Calculated properties

DFT-r2SCAN predicts that Zr2TiC3 in #164 has a modulus of rigidity of 172 GPa, an elastic modulus of 416 GPa, a Poisson ratio (ν) of 0.21, a ρ of 6.09 g cm⁻³, a B of 237 GPa and a universal anisotropy index A^U of 0.00. DFT-r2SCAN predicts that NaTm(SO4)2 in #11 has a modulus of rigidity of 24.2 GPa, an elastic modulus of 61.1 GPa, a Poisson ratio (ν) of 0.26, a ρ of 4.28 g cm⁻³, a B of 35.8 GPa and a universal anisotropy index A^U of 3.4. DFT-r2SCAN gives Fe4CuZn5 in #123 a modulus of rigidity of 52.8 GPa, an elastic modulus of 140 GPa, a Poisson ratio (ν) of 0.33, a ρ of 8.15 g cm⁻³, a B of 135 GPa and a universal anisotropy index A^U of 4.8. DFT-r2SCAN predicts that Mo2Pd3Pt4 in #12 has a modulus of rigidity of 110 GPa, an elastic modulus of 289 GPa, a Poisson ratio (ν) of 0.32, a ρ of 15.9 g cm⁻³, a B of 260 GPa and a universal anisotropy index A^U of 0.62. DFT-r2SCAN gives BaMg2Au2Ga2 in R-3m a modulus of rigidity of 22.5 GPa, an elastic modulus of 59.9 GPa, a Poisson ratio (ν) of 0.33, a ρ of 7.35 g cm⁻³, a B of 55.2 GPa and a universal anisotropy index A^U of 0.79. DFT-r2SCAN predicts that La2Co2SnSi in #99 has a modulus of rigidity of 33.7 GPa, an elastic modulus of 84.9 GPa, a Poisson ratio (ν) of 0.26, a ρ of 6.68 g cm⁻³, a B of 58.6 GPa and a universal anisotropy index A^U of 1.2. DFT-r2SCAN gives CrNb3S6 in #182 a modulus of rigidity of 71.8 GPa, an elastic modulus of 170 GPa, a Poisson ratio (ν) of 0.18, a ρ of 4.91 g cm⁻³, a B of 87.6 GPa and a universal anisotropy index A^U of 0.14. DFT-r2SCAN predicts that D03 Ta3W in Fm-3m has a modulus of rigidity of 73.6 GPa, an elastic modulus of 200 GPa, a Poisson ratio (ν) of 0.36, a ρ of 17.4 g cm⁻³, a B of 230 GPa and a universal anisotropy index A^U of 0.00. DFT-r2SCAN gives La4RhGa3 in #25 a modulus of rigidity of 18.4 GPa, an elastic modulus of 49.8 GPa, a Poisson ratio (ν) of 0.35, a ρ of 6.75 g cm⁻³, a B of 56.0 GPa and a universal anisotropy index A^U of 0.52. r²SCAN+rVV10 gives Ba5Mg2Sb5F in #63 a modulus of rigidity of 23.4 GPa, an elastic modulus of 57.9 GPa, a Poisson ratio (ν) of 0.24, a ρ of 5.10 g cm⁻³, a B of 36.6 GPa and a universal anisotropy index A^U of 0.42. DFT-r2SCAN predicts that Zr5TiRh6 in #12 has a modulus of rigidity of 59.2 GPa, an elastic modulus of 160 GPa, a Poisson ratio (ν) of 0.35, a ρ of 8.86 g cm⁻³, a B of 176 GPa and a universal anisotropy index A^U of 0.62. DFT-r2SCAN predicts that CoFeRh4S8 in #216 has a modulus of rigidity of 48.2 GPa, an elastic modulus of 125 GPa, a Poisson ratio (ν) of 0.30, a ρ of 5.43 g cm⁻³, a B of 106 GPa and a universal anisotropy index A^U of 0.00. r²SCAN+rVV10 gives CsNdZnTe3 in #63 a modulus of rigidity of 12.5 GPa, an elastic modulus of 31.5 GPa, a Poisson ratio (ν) of 0.26, a ρ of 5.42 g cm⁻³, a B of 20.1 GPa and a universal anisotropy index A^U of 2.2. Experiment gives CsNdZnTe3 (Cmcm) a density of 5.45 g/cm³ (orthorhombic, 153 K, calculated from X-ray cell). r²SCAN+rVV10 predicts that MgHgSe2 in #160 has a modulus of rigidity of 14.5 GPa, an elastic modulus of 39.7 GPa, a Poisson ratio (ν) of 0.37, a ρ of 5.79 g cm⁻³, a B of 51.4 GPa and a universal anisotropy index A^U of 1.4. DFT-r2SCAN gives Ba2AgScO4 in P4/mmm a modulus of rigidity of 35.9 GPa, an elastic modulus of 95.2 GPa, a Poisson ratio (ν) of 0.33, a ρ of 5.71 g cm⁻³, a B of 91.2 GPa and a universal anisotropy index A^U of 2.9. DFT-r2SCAN predicts that CsPbPO4 in #62 has a modulus of rigidity of 12.5 GPa, an elastic modulus of 32.7 GPa, a Poisson ratio (ν) of 0.31, a ρ of 5.63 g cm⁻³, a B of 23.9 GPa and a universal anisotropy index A^U of 1.9.